mBEEF run on tetragonal CoCuNiTi (P4mm, #99) finished: electronic density of states near the Fermi level (within about 0.2 eV) = 0.327 states/eV per atom, ⟨vF⟩ = 3.910 10⁵ m/s, spin polarisation near the Fermi level = 5.08 %, max. atomic spin moment ms = 1.221 Bohr magnetons
r²SCAN run on monoclinic AuSbSn₄(110) surface (C2/c, #15), 11.4 Å thick layer finished: electronic density of states near the Fermi level (within about 0.2 eV) = 0.416 states/eV per atom
r2SCAN+SOC run on InGaAs2 (R-3m) finished: electronic density of states near the Fermi level (within about 0.2 eV) = 0.520 states/eV per atom, ⟨vF⟩ = 7.513 10⁵ m/s
LDA run on monoclinic Ag₅Ga₄Zn₂(110) surface (C2/m, #12), 9.0 Å thick layer finished: electronic density of states near the Fermi level (within about 0.2 eV) = 0.303 states/eV per atom
TASK run on ThPtAl (P-62m), (10-10) surface, 6.2 Å film finished: electronic density of states near the Fermi level (within about 0.2 eV) = 0.849 states/eV per atom
r2SCAN+SOC run on Pt8In (I4/mmm), (100) surface, 12.6 Å film finished: electronic density of states near the Fermi level (within about 0.2 eV) = 1.130 states/eV per atom
HSE run on orthorhombic MoTaW₂(010) surface (Immm, #71), 6.7 Å thick layer finished: electronic density of states near the Fermi level (within about 0.2 eV) = 0.765 states/eV per atom
GGA-PBEsol run on Pd8SbTe2, (100) film, about 7 Å thick (on the ordered crystal's own axes), with Se for the outermost Te finished: electronic density of states near the Fermi level (within about 0.2 eV) = 0.429 states/eV per atom
vdW-DF3-opt1 run on orthorhombic AuPd₆Zn₂(010) surface (Fmmm, #69), 10.9 Å thick layer finished: electronic density of states near the Fermi level (within about 0.2 eV) = 0.628 states/eV per atom
GGA-PBEsol run on tetragonal CaLa₂Pd₂(100) surface (P4/mbm, #127), 11.9 Å thick layer finished: electronic density of states near the Fermi level (within about 0.2 eV) = 0.984 states/eV per atom
HISS run on monoclinic Co₂Ni₂Ru₃(010) surface (Cm, #8), 3.9 Å thick layer (remark: doubtful: the run may have ended in a false, metastable or unconverged electronic or spin state) finished: electronic density of states near the Fermi level (within about 0.2 eV) = 0.198 states/eV per atom, spin polarisation near the Fermi level = -6.10 %, max. atomic spin moment ms = 2.436 Bohr magnetons
HSE run on tetragonal AgCa₅(110) surface (P4/mmm, #123), 5.3 Å thick layer finished: electronic density of states near the Fermi level (within about 0.2 eV) = 0.771 states/eV per atom
rev-vdW-DF2 run on LaPtGe2 (Cmcm), (001) surface, 4.4 Å film finished: electronic density of states near the Fermi level (within about 0.2 eV) = 0.991 states/eV per atom
r2SCAN+SOC run on tetragonal PtS₄Y₅(100) surface (I4/mmm, #139), 3.9 Å thick layer finished: electronic density of states near the Fermi level (within about 0.2 eV) = 1.142 states/eV per atom
GGA-PBEsol run on hexagonal InNi₂Y(101̄0) surface (P6₃/mmc, #194), 7.5 Å thick layer finished: electronic density of states near the Fermi level (within about 0.2 eV) = 0.709 states/eV per atom
GGA-PBEsol run on Nb6NiCu (I4/mmm), (100) surface, 11.6 Å film finished: electronic density of states near the Fermi level (within about 0.2 eV) = 1.110 states/eV per atom